Simulation summary

| Crystal | Space group | Case | Method | net spin moment [μB/atom] |
|---|---|---|---|---|
| InGaCuO₄ | R3m, rhombohedral | - | DFT-LDA | 0.15 |
| MnI2 | C2/m | +0.8% uniaxial strain along [010] | DFT-LDA | 0.00 |